Computed values

Ag2HgSnTe2Se2 in C2, start: HSE06
functional: GW (G0W0 from HSE06)
theoretical E_gap: 0.57 eV

SrNi4Bi12 in #204
functional: r²SCAN+rVV10
magnetization M: 0.00 μ_B/atom

Eu in Cmme
functional: DFT-r2SCAN
calculated density: 5.83 g cm⁻³
formation energy ΔEcp relative to the most competing phases: 0 meV atom⁻¹
atomisation energy per atom: 2.18 eV per atom
total DOS at the Fermi energy: 0.62 per eV per atom
experiment: Eu (Im-3m): density = 5.24 g/cm³ (given as specific gravity); Eu (bcc, Im-3m): cohesive energy = 43 kcal/mol, or 1.86 eV per atom (atomization enthalpy at 298 K)

BaWN3 in #14
functional: DFT-r2SCAN
incompressibility: 66 GPa

CoNbO4 in #12
functional: r²SCAN+rVV10
shear elastic modulus: 80 GPa
Young's modulus: 212 GPa

DyNiGe2 (131) surface in #63, ISPIN = 1
functional: DFT-r2SCAN
surface formation energy: 1.09 J/m^2

chalcopyrite CdSnSb2
functional: r²SCAN+rVV10
incompressibility: 45 GPa

NdBrF2 in #11
functional: r²SCAN+rVV10
incompressibility: 57 GPa